We ran PBE on NbW2S6 (Cm, #8) and found that its DOS within ~0.2 eV of EF is 0.342 states/eV per atom. We ran LDA on the B31 NiSi(001) surface (5.6 Å slab) and found that its DOS within ~0.2 eV of EF is 0.601 states/eV per atom.